Simulation summary

Fe₃Co₂Pd (space group Cmmm, No. 65) was studied in DFT-PBEsol (remark: doubtful: it includes the strain energy of another functional's geometry), where its formation enthalpy equals 0.08 eV per atom.